| crystal | space group | case | theory | remark | result |
|---|---|---|---|---|---|
| hexagonal Ca5P3H | P63/mcm | neutral H monovacancy (V_H), 36-atom supercell, elemental reference states | DFT (PBEsol) | - | formation energy 1.26 eV |
| tetragonal VFeIrRh | I-4m2 | Mo substitutional on Fe (Mo_Fe), 1 out of 8 | TM | doubtful | DOS near E_F (about ±0.4 eV) 0.836 states/eV per atom; DOS spin polarization near E_F -2.15 %; net spin magnetisation per cell 1.82 μ_B; maximum atom-resolved spin moment 2.524 μ_B |